With DFT-r2SCAN, we obtain for F on O's site in amorphous In-Ga-Zn oxide (In:Ga:Zn = 4:1:1) (at an O site originally bonded to Zn at 2.02 Å, In at 2.16 Å, In at 2.16 Å, In at 2.39 Å) (remark: a learned potential made the glass; not checked against measurements; one site in one model) a Fermi level, counted upwards from the conduction band minimum, at which the ion takes two electrons and parts into a neutral O vacancy and a distant ion (charge +1) of 0.98 eV.

With HISS, we obtain for the F_O defect in amorphous InGaZnO₄ with a low mass density of 5.53 g cm⁻³ (O site, original bond lengths Ga–O 1.86 Å, Zn–O 1.94 Å, In–O 2.32 and 2.40 Å) (remark: a learned potential made the glass; not checked against measurements; one site in one model) a Fermi level, counted upwards from the conduction band minimum, at which the ion takes two electrons and parts into a neutral O vacancy and a distant ion (charge +1) of 0.24 eV.

With HISS, we obtain for chlorine substituting for oxygen in amorphous gallium zinc oxide with Ga:Zn = 5:1 (at an O site with original Ga–O bond lengths of 1.79, 1.88 and 1.91 Å) (remark: a learned potential made the glass; not checked against measurements; one site in one model) a Fermi level, counted upwards from the conduction band minimum, at which the ion takes two electrons and parts into a neutral O vacancy and a distant ion (charge +1) of -1.08 eV.

With HSE06 (relaxed in HSE06), we obtain for chlorine substituting for oxygen in amorphous indium zinc oxide with In:Zn = 1:5 (in place of an O atom that was bonded to two Zn (1.98, 2.01 Å) and two In (2.16, 2.23 Å)) (remark: a learned potential made the glass; not checked against measurements; one site in one model; may include the glass's own relaxation) a Fermi level, counted upwards from the conduction band minimum, at which the ion takes two electrons and parts into a neutral O vacancy and a distant ion (charge +1) of 0.88 eV.

Calculations on fluorine substituting for oxygen in amorphous gallium zinc oxide with Ga:Zn = 2:1 (at an O site with original Ga–O bond lengths of 1.89, 1.93 and 1.96 Å) with HSE06 (relaxed in HSE06) (remark: a learned potential made the glass; not checked against measurements; one site in one model; includes a lasting rearrangement of the glass) yield a Fermi level, counted upwards from the conduction band minimum, at which the ion takes two electrons and parts into a neutral O vacancy and a distant ion (charge +1) of 0.47 eV.

Calculations on chlorine substituting for oxygen in amorphous indium gallium zinc oxide (In:Ga:Zn = 1:1:2) (on O site, pre-defect bond distances 1.97 Å to Zn and 2.12/2.17/2.30 Å to In) with DFT-HSE06 (remark: a learned potential made the glass; not checked against measurements; one site in one model; includes a lasting rearrangement of the glass) yield a Fermi level, counted upwards from the conduction band minimum, at which the ion takes two electrons and parts into a neutral O vacancy and a distant ion (charge +1) of 0.18 eV.

Calculations on fluorine substituting for oxygen in amorphous gallium zinc oxide with Ga:Zn = 1:2 (O site, original bond lengths 1.77 Å (Ga), 1.90 Å (Zn), 1.96 Å (Zn)) with DFT-HSE06 (remark: a learned potential made the glass; not checked against measurements; one site in one model) yield a Fermi level, counted upwards from the conduction band minimum, at which the ion takes two electrons and parts into a neutral O vacancy and a distant ion (charge +1) of -0.07 eV.

With HISS, we obtain for fluorine substituting for oxygen in amorphous indium gallium oxide with In:Ga = 2:1 (at an O position whose bonds measured 1.92 and 1.94 Å to Ga and 2.06 Å to In before the defect was introduced) (remark: a learned potential made the glass; not checked against measurements; one site in one model; includes a lasting rearrangement of the glass) a Fermi level, counted upwards from the conduction band minimum, at which the ion takes two electrons and parts into a neutral O vacancy and a distant ion (charge +1) of 0.23 eV.